Simulation summary

WSnS2Te2 (space group #5)
functional: PET-OMat-S (machine-learned potential)
B_0: 6 GPa

ZrNiP (space group P-6m2)
functional: PET-OMat-S (machine-learned potential)
B_0: 177 GPa

Sc2CoPd (space group #123)
functional: DFT-HSE06
B_0: 102 GPa

InAl3P3Sb (space group #156)
functional: DFT (LDA)
B_0: 73 GPa

TaW3Mo2 (space group #35)
functional: PET-MAD-S 1.6 (machine-learned potential)
B_0: 199 GPa

Ta2AsP (space group #44)
functional: DFT-PBEsol
B_0: 204 GPa

TiSiN2O (space group #9)
functional: DFT-r2SCAN
B_0: 112 GPa

Sn3CGe2 (space group #119)
functional: HSE12s
B_0: 74 GPa

HgPt3Al8 (space group #221)
functional: DFT-PBEsol
B_0: 120 GPa

Ga2AlPAs2 (space group #44)
functional: PET-OMAD-S (machine-learned potential)
B_0: 70 GPa

VMo5Ge2 (space group #115)
functional: MACE-MPA-0 (machine-learned potential)
B_0: 244 GPa

BeCdSe2 (space group Pmn21)
functional: DFT-PBEsol
B_0: 61 GPa